HSE06 (partly with r2SCAN force constants) + T-matrix and Boltzmann transport predicts that Zr on C's site in 3C-SiC (F-43m) (charge +2, Zr relaxed off the site, like an interstitial beside a vacancy, no free-carrier scattering, 1e20 defects/cm³) (remark: the same calculation in r2SCAN missed its lab check on dopants that give free carriers; the defect's scattering is probably a little low; may not be converged in the phonon mesh; from a small supercell, whose images affect the defect strongly) has a lattice thermal conductivity (LTC) at T = 200 K of 215 W/(m·K), a lattice thermal conductivity (LTC) at T = 400 K of 130 W/(m·K) and a lattice thermal conductivity (LTC) at T = 600 K of 98.2 W/(m·K).